Computed values

When a (110)-oriented Sc$_2$PdAg surface in P4/mmm, no. 123 (9.4 Å thick film) is calculated with r2SCAN+D3(BJ)-ATM, the specific surface energy is 1.42 J/m².
We ran GGA-PBEsol on a (11$\bar{2}$0)-oriented Na$_4$HgP$_2$ surface in R$\bar{3}$m, no. 166 (9.9 Å thick film) and found that its specific surface energy is 0.39 J/m².
We ran r²SCAN on a (110)-oriented Rb$_3$RhH$_6$ surface in Fm$\bar{3}$m, no. 225 (12.2 Å thick film) and found that its specific surface energy is 0.37 J/m².
When a (110)-oriented Zr$_3$PtN surface in Cmcm, no. 63 (12.8 Å thick film) is calculated with r²SCAN, the specific surface energy is 2.07 J/m².
When the (010) surface of Al2GaPAs2 in Imm2 (5.9 Å film) is calculated with revTPSS (remark: doubtful: it includes the strain energy of another functional's geometry), the specific surface energy is 0.84 J/m².
We ran DFT-LDA on the (101) surface of Mg2Y3Sc in P4/mmm (10.4 Å film) (remark: doubtful: it includes the strain energy of another functional's geometry) and found that its specific surface energy is 1.17 J/m².
When a (001)-oriented wolframite-type MgWO$_4$ surface in P2/c, no. 13 (7.4 Å thick film) is calculated with LAK (remark: doubtful: it includes the strain energy of another functional's geometry), the specific surface energy is 1.41 J/m².
We ran GGA-PBEsol on a (110)-oriented Hf$_3$RuZn$_2$ surface in P4/mmm, no. 123 (6.9 Å thick film) and found that its specific surface energy is 2.00 J/m².
We ran GGA-PBEsol on the (010) surface of Sn5S6 in C2/m (11.2 Å film) and found that its specific surface energy is 0.48 J/m².
We ran r²SCAN on a (001)-oriented alpha-cristobalite GeO$_2$ surface (10.8 Å thick film) and found that its specific surface energy is 1.69 J/m².
We ran r²SCAN on a (110)-oriented BaPdO$_3$ surface in C2/m, no. 12 (9.7 Å thick film) and found that its specific surface energy is 0.53 J/m².
We ran HSE on the (100) surface of PdIn2 in I4/mcm (13.1 Å film) (remark: doubtful: it includes the strain energy of another functional's geometry) and found that its specific surface energy is 0.89 J/m².